DFT results

According to DD-PBE0 on HSE06 geometries, arsenic-site selenium next to the hydrogen interstitial (Se_As–Hᵢ) in zinc-blende gallium arsenide (charge +1, spin 1/2, about C3v symmetry, nucleus: Ga with 1 H at 1.69 Å and 3 As at 2.42 Å, 3.45 Å from the atom with the most spin) (remark: this charge is never the stable one; the isotropic part lacks core polarization) has a ⁶⁹Ga isotropic hyperfine coupling of 336 MHz and a b(⁶⁹Ga) (axial hf term, A∥ = a + 2b) of 75.6 MHz.